V6FeIr (Amm2)
functional: r²SCAN
EFG tensor eigenvalue V_zz for Ir: -9.09 ×10²¹ V/m²
EFG asymmetry parameter η at the Ir site: 0.17
abs(C_Q) for Ir: 179 MHz
highest-frequency Ir NQR line: 90.0 MHz

Nb2Co3Pt2 (C2/m)
functional: r²SCAN
EFG tensor eigenvalue V_zz for Pt: -6.03 ×10²¹ V/m²
EFG asymmetry parameter η at the Pt site: 0.02

Ga4PtRh (I41/amd)
functional: r²SCAN
EFG tensor eigenvalue V_zz for Pt: 0.52 ×10²¹ V/m²
EFG asymmetry parameter η at the Pt site: 0.00

Au2PtMg4 (R-3m)
functional: r²SCAN
EFG tensor eigenvalue V_zz for Au: -6.27 ×10²¹ V/m²
EFG asymmetry parameter η at the Au site: 0.00
abs(C_Q) for Au: 83.0 MHz
highest-frequency Au NQR line: 41.5 MHz

Ir2Nb3Se10 (P-1)
functional: r²SCAN+rVV10
EFG tensor eigenvalue V_zz for Ir: 15.9 ×10²¹ V/m²
EFG asymmetry parameter η at the Ir site: 0.40
abs(C_Q) for Ir: 313 MHz
highest-frequency Ir NQR line: 161 MHz

AlPt2Sr2 (C2/c)
functional: r²SCAN
EFG tensor eigenvalue V_zz for Pt: 29.9 ×10²¹ V/m²
EFG asymmetry parameter η at the Pt site: 0.96

PtRhSr4 (C2/c)
functional: r²SCAN
EFG tensor eigenvalue V_zz for Pt: 9.79 ×10²¹ V/m²
EFG asymmetry parameter η at the Pt site: 0.20

HgCuNa2Br6 (P1)
functional: r²SCAN+U+rVV10
EFG tensor eigenvalue V_zz for Hg: -38.6 ×10²¹ V/m²
EFG asymmetry parameter η at the Hg site: 0.09

Zn5Cu2Pt (I4/mmm)
functional: r²SCAN
EFG tensor eigenvalue V_zz for Pt: -0.96 ×10²¹ V/m²
EFG asymmetry parameter η at the Pt site: 0.00

Nb2Hg2O7 (Fd-3m)
functional: r²SCAN
EFG tensor eigenvalue V_zz for Hg: -24.5 ×10²¹ V/m²
EFG asymmetry parameter η at the Hg site: 0.00
abs(C_Q) for Hg: 229 MHz
highest-frequency Hg NQR line: 115 MHz

IrInScO6 (P-31c)
functional: r²SCAN
EFG tensor eigenvalue V_zz for Ir: 1.16 ×10²¹ V/m²
EFG asymmetry parameter η at the Ir site: 0.16
abs(C_Q) for Ir: 22.9 MHz
highest-frequency Ir NQR line: 11.5 MHz

Au2SeBr6 (C2/c)
functional: r²SCAN+rVV10
EFG tensor eigenvalue V_zz for Au: -30.2 ×10²¹ V/m²
EFG asymmetry parameter η at the Au site: 0.27
abs(C_Q) for Au: 399 MHz
highest-frequency Au NQR line: 202 MHz

PtIrLaGe2 (P4/nmm)
functional: r²SCAN
EFG tensor eigenvalue V_zz for Ir: -2.13 ×10²¹ V/m²
EFG asymmetry parameter η at the Ir site: 0.00

HgCuCs2Br5 (Cmc21)
functional: r²SCAN+rVV10
EFG tensor eigenvalue V_zz for Hg: -19.9 ×10²¹ V/m²
EFG asymmetry parameter η at the Hg site: 0.43

IrIn2O6 (Pnnm)
functional: r²SCAN
EFG tensor eigenvalue V_zz for Ir: -22.1 ×10²¹ V/m²
EFG asymmetry parameter η at the Ir site: 0.08

IrBiY2O8 (Cmmm)
functional: r²SCAN
EFG tensor eigenvalue V_zz for Ir: -5.91 ×10²¹ V/m²
EFG asymmetry parameter η at the Ir site: 0.40
abs(C_Q) for Ir: 117 MHz
highest-frequency Ir NQR line: 59.8 MHz